formula  space group  system  method  remark  calculated band gap [eV]
La2Cr2CSi2  I4/mmm  (100) surface, 4.0 Å film  DFT (r2SCAN)  -  0.00
InAl4AsSb4  R3m  (11-20) surface, 4.3 Å film  hybrid DFT (HSE06)  -  2.10
AlSF  P3m1  -  r²SCAN+D3(BJ)  -  4.91
CCr2Pd2(10-11) slab  R-3m  4.8 Å slab  PBEsol+DMFT  -  0.00
WMoS3Se  Pmc21  sheet, 3 layers  mTASK  -  1.03
Cu2NiO3(010) slab  Pmmn  4.7 Å slab  hybrid DFT (HSE06)  not the ground state  0.00
PtTi2(100) slab  I4/mmm  6.3 Å slab  rev-vdW-DF2  -  0.00
Ag6Pd7  R-3m  -  HSE12s  -  0.00